Simulation summary

| formula | space group | system | theory | fluorine vacancy migration energy for three-dimensional diffusion [eV] |
|---|---|---|---|---|
| YOF (yttrium oxyfluoride) | P4̄3m | ion: F, by: vacancy, directions: 3 | r2SCAN (on a learned potential's structures, which DFT didn't relax again where its forces were small, with any size correction from that potential's own relaxations) | 0.37 |